| formula | space group | method | remark | result | experimental value |
|---|---|---|---|---|---|
| ZnSn2Se4 | C2 | r2SCAN+rVV10 and r2SCAN | signs depend on the cell's orientation | e34 coefficient -0.06 C/m²; e36 coefficient 0.22 C/m² | - |
| CuCoP2O7 | P1 | r2SCAN+U and HSE06 | signs depend on the cell's orientation | e21 coefficient 0.08 C/m²; e22 coefficient 0.20 C/m²; e23 coefficient -0.08 C/m²; e24 coefficient -0.12 C/m²; e25 coefficient 0.19 C/m²; e26 coefficient -0.13 C/m² | - |
| Zn7P10 | Fdd2 | DFT (r2SCAN) | signs depend on the cell's orientation | e15 coefficient -0.09 C/m²; e24 coefficient -0.17 C/m²; e31 coefficient 0.10 C/m²; e32 coefficient -0.16 C/m²; e33 coefficient -0.51 C/m² | - |
| CaCoFeF6 | P42nm | r2SCAN+U and HSE06 | signs depend on the cell's orientation | e15 coefficient 0.10 C/m²; e31 coefficient 0.00 C/m²; e33 coefficient 0.02 C/m² | - |
| Ba2Ca2SbAsO | I4mm | r2SCAN+rVV10 and r2SCAN | signs depend on the cell's orientation | e15 coefficient 0.00 C/m²; e31 coefficient -0.17 C/m²; e33 coefficient 0.33 C/m² | - |
| BaAgB3S6 | Cc | DFT (r2SCAN) | signs depend on the cell's orientation | e31 coefficient -0.13 C/m²; e32 coefficient -0.02 C/m²; e33 coefficient -0.01 C/m²; e35 coefficient -0.01 C/m² | - |
| La3MnGa5O14 | P321 | r2SCAN+U and HSE06 | signs depend on the cell's orientation | e11 coefficient -0.36 C/m²; e14 coefficient 0.14 C/m² | - |
| GaSbO4 | I41md | DFT (r2SCAN) | signs depend on the cell's orientation | e15 coefficient -0.01 C/m²; e31 coefficient 0.03 C/m²; e33 coefficient 0.11 C/m² | - |
| ZrP2Se6 | R3 | r2SCAN+rVV10 and r2SCAN | signs depend on the cell's orientation | e11 coefficient 0.01 C/m²; e14 coefficient 0.00 C/m²; e15 coefficient 0.02 C/m²; e22 coefficient 0.09 C/m²; e31 coefficient 0.01 C/m²; e33 coefficient -0.02 C/m² | - |
| Ga3AsTeSe2 | Cm | r2SCAN+rVV10 and r2SCAN | signs depend on the cell's orientation | e31 coefficient 0.04 C/m²; e32 coefficient 0.20 C/m²; e33 coefficient 0.15 C/m²; e35 coefficient -0.05 C/m² | - |
| Sr2MgBi2 | Cmc2_1 | r2SCAN+rVV10 and r2SCAN | signs depend on the cell's orientation | e15 coefficient -0.03 C/m²; e24 coefficient -0.19 C/m²; e31 coefficient 0.03 C/m²; e32 coefficient -0.45 C/m²; e33 coefficient 0.62 C/m² | - |
| BaAu2GeSe3S | P1 | r2SCAN+rVV10 and r2SCAN | signs depend on the cell's orientation | e11 coefficient 0.06 C/m²; e12 coefficient -0.11 C/m²; e13 coefficient 0.17 C/m²; e14 coefficient 0.05 C/m²; e15 coefficient 0.00 C/m²; e16 coefficient 0.08 C/m² | - |
| Ca2GaRhO5 | Cmc2_1 | DFT (r2SCAN) | signs depend on the cell's orientation | e15 coefficient 0.58 C/m²; e24 coefficient 0.14 C/m²; e31 coefficient 0.50 C/m²; e32 coefficient 0.00 C/m²; e33 coefficient 1.71 C/m² | - |
| Cu2InGaTe2Se2 | C2 | r2SCAN+rVV10 and r2SCAN | signs depend on the cell's orientation | e34 coefficient -0.01 C/m²; e36 coefficient 0.01 C/m² | - |
| Ba3As2P | P-62m | r2SCAN+rVV10 and r2SCAN | signs depend on the cell's orientation | e11 coefficient -0.05 C/m² | - |
| FeCr2SeS3 | Cm | r2SCAN+U and HSE06 | signs depend on the cell's orientation | e11 coefficient 0.09 C/m²; e12 coefficient 0.03 C/m²; e13 coefficient -0.06 C/m²; e15 coefficient -0.01 C/m²; e24 coefficient 0.00 C/m²; e26 coefficient -0.14 C/m² | - |
| MgSiAsP | Cc | DFT (r2SCAN) | signs depend on the cell's orientation | e11 coefficient 0.01 C/m²; e12 coefficient -0.04 C/m²; e13 coefficient 0.00 C/m²; e15 coefficient -0.12 C/m²; e24 coefficient 0.12 C/m²; e26 coefficient 0.02 C/m² | - |
| zinc blende ZnS | F-43m | DFT (r2SCAN) | signs depend on the cell's orientation | e14 coefficient 0.13 C/m² | piezoelectric coefficient e14 = 0.17 C/m² (cubic, magnitude only) |
| MnCr2TiO6 | R3 | r2SCAN+U and HSE06 | signs depend on the cell's orientation | e11 coefficient -0.30 C/m²; e14 coefficient 0.17 C/m²; e15 coefficient -0.70 C/m²; e22 coefficient -0.34 C/m²; e31 coefficient -0.39 C/m²; e33 coefficient 0.23 C/m² | - |
| InSbS | Cm | r2SCAN+rVV10 and r2SCAN | signs depend on the cell's orientation | e11 coefficient -0.19 C/m²; e12 coefficient 0.07 C/m²; e13 coefficient 0.04 C/m²; e15 coefficient -0.18 C/m²; e24 coefficient -0.60 C/m²; e26 coefficient -0.15 C/m² | - |
| ZnNiCr4S8 | F-43m | r2SCAN and HSE06 | signs depend on the cell's orientation | e14 coefficient 0.21 C/m² | - |
| K2Pb2O3 | I2_13 | DFT (r2SCAN) | signs depend on the cell's orientation | e14 coefficient 0.02 C/m² | - |
| Tb3CuSnS7 | P6_3 | DFT (r2SCAN) | signs depend on the cell's orientation | e14 coefficient 0.07 C/m²; e15 coefficient 0.17 C/m²; e31 coefficient 0.10 C/m²; e33 coefficient -0.90 C/m² | - |
| MgZnS2 | Cm | DFT (r2SCAN) | signs depend on the cell's orientation | e31 coefficient 0.08 C/m²; e32 coefficient -0.18 C/m²; e33 coefficient 0.11 C/m²; e35 coefficient -0.14 C/m² | - |
| NaSm3SiS7 | P6_3 | DFT (r2SCAN) | signs depend on the cell's orientation | e14 coefficient -0.13 C/m²; e15 coefficient -0.24 C/m²; e31 coefficient -0.38 C/m²; e33 coefficient 1.15 C/m² | - |
| AgGeBO4 | I-4 | DFT (r2SCAN) | signs depend on the cell's orientation | e14 coefficient 0.02 C/m²; e15 coefficient -0.15 C/m²; e31 coefficient 0.20 C/m²; e36 coefficient -0.47 C/m² | - |
| MnTiSnO6 | P4_2nm | r2SCAN+U and HSE06 | signs depend on the cell's orientation | e15 coefficient -0.16 C/m²; e31 coefficient -0.10 C/m²; e33 coefficient -0.02 C/m² | - |
| Ag2SbBS4 | Pmn2_1 | DFT (r2SCAN) | signs depend on the cell's orientation | e15 coefficient 1.00 C/m²; e24 coefficient -0.23 C/m²; e31 coefficient 0.13 C/m²; e32 coefficient -0.14 C/m²; e33 coefficient 0.30 C/m² | - |
| FeOF | Pmn21 | r2SCAN+U and HSE06 | signs depend on the cell's orientation | e15 coefficient -0.66 C/m²; e24 coefficient 0.59 C/m²; e31 coefficient -0.69 C/m²; e32 coefficient 0.56 C/m²; e33 coefficient 0.70 C/m² | - |
| Zn2V3O8 | P1 | r2SCAN+U and HSE06 | signs depend on the cell's orientation | e21 coefficient -0.01 C/m²; e22 coefficient -0.03 C/m²; e23 coefficient -0.02 C/m²; e24 coefficient -0.02 C/m²; e25 coefficient -0.10 C/m²; e26 coefficient -0.05 C/m² | - |
| Bi2MnGaO6 | P1 | r2SCAN+U and HSE06 | signs depend on the cell's orientation | e11 coefficient 0.72 C/m²; e12 coefficient 0.82 C/m²; e13 coefficient 0.67 C/m²; e14 coefficient 0.63 C/m²; e15 coefficient -0.26 C/m²; e16 coefficient -2.54 C/m² | - |
| Sr2ScAlS5 | Cmc2_1 | DFT (r2SCAN) | signs depend on the cell's orientation | e15 coefficient 0.16 C/m²; e24 coefficient -0.01 C/m²; e31 coefficient 0.03 C/m²; e32 coefficient 0.24 C/m²; e33 coefficient 0.11 C/m² | - |